First-principles data

r²SCAN run on cubic ZnSe, +3% uniaxial deformation along [001], cell otherwise fixed finished: total energy per atom referenced to zero strain = 5.620 meV atom⁻¹, uniaxial stress (tension positive) = 2.611 GPa
GGA-PBEsol run on tetragonal Ag8Al [No. 139], +3% biaxial strain parallel to (110), zero out-of-plane strain (remark: without LO-TO splitting) finished: highest optical phonon frequency at Γ = 177 1/cm
HSE06+D3(BJ) run on Bi2Te5 [C2/m] finished: cell volume per atom = 32.5 Å3/atom
GGA-PBEsol run on Na2ZnPbSeS3 [Cm] (remark: doubtful: the gap is so narrow that the bands may be inverted) finished: mh* (harmonic average over directions) = 1.375 m0
r²SCAN run on Fe2P2O7 [C2/m] (remark: doubtful: the run may have ended in a false, metastable or unconverged electronic or spin state) finished: heat of formation = -2.02 eV/atom
DD-RSH-CAM run on RhAl3S6 [R-3], +1.6% uniaxial strain along [0001] finished: calculated minimum direct band gap = 2.296 eV
r²SCAN run on Al2SnSe [I-42d], +3% biaxial strain in the (110) plane, other dimensions held finished: total energy per atom referenced to zero strain = 18.00 meV atom⁻¹, average in-plane stress (tensile positive) = 3.337 GPa
HSE run on orthorhombic ScYN2 [No. 25] finished: calculated minimum direct band gap = 0.962 eV